Simulation summary

Compound, Space group, Case, Functional, Remark, Result
wurtzite AlN with Ga on 12.5% of the cation sites and Lu on 12.5% of the cation sites, -, "stress-free, one quasi-random Al36Ga6Lu6N48 cell", GGA-PBEsol, -, √(C_33^D/ρ) 8.14 km/s
tetragonal dititanium nitride, P42/mnm, "Cu impurity, Δμ_i ≤ 0 and vacancy E_f ≥ 0 as the only bounds on the rich limits, no limits from other compounds", r²SCAN, not checked against measurements, "activation energy for interstitial diffusion at equilibrium under Ti-rich conditions, referenced to the most stable site 0.89 eV; activation energy for interstitial diffusion at equilibrium under N-rich conditions, referenced to the most stable site 2.63 eV"
bare Mo(110) surface, -, "reaction [C2H5S]* + MoO2Cl2 → Cl* + [C2H5S]MoO2Cl* at a full inhibitor layer of ethanethiol (bound by EtSH → C2H5S* + ½ H2; 5.9 per nm²), surface cell area 1.54 nm²", optB88-vdW//r²SCAN+rVV10, "not checked against measurements; from a constrained structure, not a true saddle; its electronic state is in doubt; the top may be a constrained point on the way into the layer", transition-state energy relative to the separated reactants 0.10 eV
"hydroxylated monoclinic ZrO2(-111), with 4.5 bridging OH per nm²", -, "reaction C6H11O* + H2 → C6H12O + H* at a full inhibitor layer of 3-hexyne (bound by hexyne + H* → C6H11*; 3.0 per nm²), 1.33 nm² cell, gas at 10 Pa", transition-state theory on ωB97M-V//r²SCAN+rVV10, r2SCAN+rVV10 missed its lab check on layers' densities and losses, Arrhenius activation energy for product desorption into the gas phase at 250 °C 1.04 eV; log10 of the desorption rate constant of the gaseous product in s⁻¹ at 250 °C 9.3
appearance of H⁺ from gaseous CHF2CHF under electron impact (co-products: C2HF3 + 2 e⁻), -, "parent molecule: 1,2,2-trifluoroethyl radical", PBE0-D3(BJ)//ωB97X-D3(BJ), not checked against measurements, "E_th (thermochemical, 0 K) 15.50 eV"
Ru_3 cluster adsorbed on a freestanding MoS2 monolayer with a top-side S vacancy concentration of 1/16, -, unreacted with the surface, r²SCAN+rVV10, this method missed its lab check, energy of the heaped or upright form less the flat-lying form 1.24 eV
Si(110) slab with one H adsorbed on each Si atom of the top layer, -, "PH3 adsorbed, surface cell area 1.25 nm²", transition-state theory on HSE06-D3(BJ)//r²SCAN+rVV10, not checked against measurements, base-10 logarithm of the rate constant for desorption of the intact molecule in s⁻¹ at 150 °C 12.2; base-10 logarithm of the rate constant for desorption of the intact molecule in s⁻¹ at 250 °C 12.5; base-10 logarithm of the rate constant for desorption of the intact molecule in s⁻¹ at 350 °C 12.6; base-10 logarithm of the rate constant for desorption of the intact molecule in s⁻¹ at 450 °C 12.7
zinc-blende cadmium sulfide, F-43m, B in an interstitial position, HSE, -, "nearest-neighbour distance d_NN of B (neighbour: S), charge +3 1.83 Å; nearest-neighbour distance d_NN of B (neighbour: S), charge +1 1.66 Å"